Simulation summary

According to PET-OMAD-S (machine-learned potential), tetragonal Y5Ni2Bi intermetallic in No. 140 ((001) plane strained biaxially by -1.2%) has an energy relative to the unstrained cell of 0.723 meV/atom and a mean in-plane stress, positive in tension of -0.414 GPa.

According to MACE-MPA-0 (machine-learned potential), tetragonal lead hafnium titanium oxide (Pb2HfTiO6) in No. 99 ((001) plane strained biaxially by +0.8%) has an energy relative to the unstrained cell of 0.914 meV/atom and a mean in-plane stress, positive in tension of 1.392 GPa.

According to SCAN, tetragonal lead(II) titanate in No. 99 ((001) plane strained biaxially by +1.5%) has an energy relative to the unstrained cell of 5.174 meV/atom and a mean in-plane stress, positive in tension of 3.833 GPa.

At the EAM (force field) level, tetragonal zirconium trialuminide (+2% biaxial strain parallel to (001), zero out-of-plane strain) shows an energy relative to the unstrained cell of 5.685 meV/atom and a mean in-plane stress, positive in tension of 2.321 GPa.